DFT results

rock-salt CsF in Fm-3m by PW91 → m_e* 0.41 m_0
tetragonal MgAg2SiSe4 in I-4, No. 82 by MS2 → m_e* 0.16 m_0
rhombohedral ordered GaP0.75As0.25 in R3m, No. 160 by DFT-PBEsol (remark: doubtful) → m_e* 0.17 m_0
BiNbC2 in P63mc by PBE+D3(BJ) → m_e* 0.46 m_0